DFT results

Q: What does HSE06 give for Sn<sub>3</sub>TeSe<sub>2</sub> (P2<sub>1</sub>/c)?
A: The theoretical direct gap E<sub>g</sub>^dir is 0.94 eV.

Q: What does HSE06 give for YPSe<sub>4</sub> (P-1)?
A: The theoretical direct gap E<sub>g</sub>^dir is 2.06 eV.